AmCdBi₂ (I4/mmm) was studied in r2SCAN+rVV10, where its Am 6d projected DOS at the Fermi level (states/eV per Am atom) equals 0.20, its Am 5f projected DOS at the Fermi level (states/eV per Am atom) equals 0.57, its Cd 4d projected DOS at the Fermi level (states/eV per Cd atom) equals 0.006, its Bi 6s projected DOS at the Fermi level (states/eV per Bi atom) equals 0.025 and its Bi 6p projected DOS at the Fermi level (states/eV per Bi atom) equals 0.34.
CaBr2·6H2O (P321) was studied in r2SCAN+rVV10 shifted to the HSE06 gap, where its n(0) equals 1.61, its electronic part of the relative permittivity (εel) equals 2.60, its optical constant n at 589 nm equals 1.63, its Δn (long-wavelength limit) equals 0.055, its optical birefringence at 589 nm equals 0.056 and its constringence equals 47.
Sb-121 Moessbauer spectrometry of SrLa₄Sb₅ (Immm) was studied in r2SCAN+rVV10, where its average isomer shift relative to InSb equals 0.83 mm/s.
Y2Rh3CuGe4 (P-4m2) was studied in HSE06 hybrid DFT, where its theoretical energy gap equals 0.00 eV.
Sr₄AuBi₂ (R-3m) was studied in r2SCAN+rVV10, where its ⟨q_Bader⟩(Sr) equals 1.33 e, its ⟨q_Bader⟩(Au) equals -1.32 e and its ⟨q_Bader⟩(Bi) equals -2.00 e.
Within r2SCAN + SOC, CaBi2O4 (C2/m) is found to have a SOC-induced valence-band spin splitting of 0.00 meV, a valence-band spin-splitting coefficient α of 0.00 eV Å, a spin-orbit-induced spin splitting in the conduction band of 0.00 meV and a coefficient α of the linear-in-k spin splitting in the conduction band of 0.00 eV Å.
Ta3Nb6W (P21/m) was studied in r2SCAN meta-GGA, where its Drude plasma energy ħΩ_p equals 5.50 eV, its Fermi velocity vF (rms) equals 4.18 ×10⁵ m/s, its resistivity–mean free path product (ρλ) equals 7.58 ×10⁻¹⁶ Ω m², its minimum plasma frequency equals 5.40 eV, its largest principal plasma frequency equals 5.61 eV and its ρλ along the most favorable axis equals 7.14 ×10⁻¹⁶ Ω m².
Within r2SCAN+rVV10, Y₈P₃Te₃Se (R-3m) is found to have a λ_dip (reflectance) of 560 nm and a dip reflectance of 25 %.
CsAgNpCl₆ (Imma) was studied in r2SCAN+U, where its distance to the convex hull equals 78 meV atom⁻¹ and its crystallographic density Dx equals 3.55 g cm⁻³.
Within r2SCAN shifted to the HSE06 gap, CuMoO₄ (P-1) is found to have a direct-transition absorption onset at α = 1 × 10⁴ cm⁻¹ of 3.55 eV, a theoretical E_onset − Eg of 0.12 eV, a direct-transition absorption onset at α = 10 × 10⁴ cm⁻¹ of 3.61 eV, a direct absorption coefficient at 589 nm of 0.00 per μm and a limiting efficiency of a 0.5-micrometre-thick solar cell based on the direct absorption spectrum of 1.0 %.
Tl₂Ni₃PtS₆ (P-3m1) was studied in r2SCAN meta-GGA, where its me* equals 0.62 mₑ.
Within r2SCAN meta-GGA, Na5GaGe2 (P21/m) is found to have a mean atomic volume of 26.3 Å³/atom.